Computed values

DD-r²SCAN + one-dimensional multiphonon theory with HSE06 coupling predicts that a substitutional Sr impurity at the Ga site in α-GaN (net spin 2 μB at charge +1 and 1 μB at charge 0) (remark: the carrier changes its orbital on the way; from an extrapolated curve; such values missed their lab check badly, and real capture can be far faster) has a direct multiphonon capture cross-section at 300 K (hole capture at charge 0) of 7.1e-15 cm².
r²SCAN + one-dimensional multiphonon theory with HSE06 coupling gives F at an interstitial site in monoclinic HfO2 [P2_1/c, #14] (net spin 1 μB at charge 0 and 0 μB at charge -1, in a metastable form at charge -1) (remark: depends on where the coupling is taken; such values missed their lab check badly, and real capture can be far faster) a direct multiphonon capture cross-section at 300 K (electron capture at charge 0) of 6.5e-23 cm².
r²SCAN + one-dimensional multiphonon theory with HSE06 coupling predicts that As on Si's site next to interstitial C in diamond cubic Si [Fd-3m] (net spin 0 μB at charge +1 and 1 μB at charge 0, in a metastable form at charge 0) (remark: from an extrapolated curve; such values missed their lab check badly, and real capture can be far faster) has a direct multiphonon capture cross-section at 300 K (hole capture at charge 0) of 4.9e-18 cm².
r²SCAN + one-dimensional multiphonon theory with HSE06 coupling predicts that a substitutional As impurity at the Si site next to a vacant C site in 4H-CSi (on the hexagonal site of C and the hexagonal site of Si, net spin 1 μB at charge +2 and 0 μB at charge +1) (remark: other routes probably dominate; depends on where the coupling is taken; such values missed their lab check badly, and real capture can be far faster) has a direct multiphonon capture cross-section at 300 K (hole capture at charge +1) of 1.2e-19 cm².
DD-r²SCAN + one-dimensional multiphonon theory with HSE06 coupling gives a substitutional Se impurity at the N site in beta-N4Si3 (on the N site with 3 Si neighbours at a mean 1.73 Å, net spin 1 μB at charge +2 and 0 μB at charge +1, in a metastable form at charge +1) (remark: such values missed their lab check badly, and real capture can be far faster) a direct multiphonon capture cross-section at 300 K (hole capture at charge +1) of 3.3e-18 cm².
HISS + one-dimensional multiphonon theory with HSE06 coupling predicts that a substitutional Sb impurity at the Al site in α-Al2O3 (net spin 1 μB at charge +1 and 0 μB at charge 0) (remark: one charge is never the lowest (negative U); other routes probably dominate; such values missed their lab check badly, and real capture can be far faster) has a direct multiphonon capture cross-section at 300 K (electron capture at charge +1) of 4.7e-23 cm².
HSE06 + one-dimensional multiphonon theory gives a vacant In site next to a vacant O site in GaInO4Zn [P2/m, #10] (with its cations ordered, on the In site with 6 O neighbours at a mean 2.19 Å and the O site with 3 In + 1 Zn neighbours at a mean 2.12 Å, net spin 1 μB at charge 0 and 0 μB at charge -1) (remark: from an extrapolated curve; near or past the s-wave limit, so it only shows fast capture; such values missed their lab check badly, and real capture can be far faster) a direct multiphonon capture cross-section at 300 K (hole capture at charge -1) of 1.4e-13 cm², a direct multiphonon capture cross-section at 150 K (hole capture at charge -1) of 3.1e-13 cm², a direct multiphonon capture cross-section at 450 K (hole capture at charge -1) of 8.1e-14 cm², a direct multiphonon capture coefficient at 300 K (hole capture at charge -1) of 1.1e-06 cm³/s and an activation energy of the capture cross-section near 300 K (hole capture at charge -1) of -0.03 eV.
r²SCAN + one-dimensional multiphonon theory with HSE06 coupling predicts that a substitutional Cr impurity at the Si site in low quartz (O2Si) (net spin 2 μB at charge 0 and 3 μB at charge -1) (remark: from an extrapolated curve; other routes probably dominate; depends on where the coupling is taken; such values missed their lab check badly, and real capture can be far faster) has a direct multiphonon capture cross-section at 300 K (electron capture at charge 0) of 9.6e-21 cm².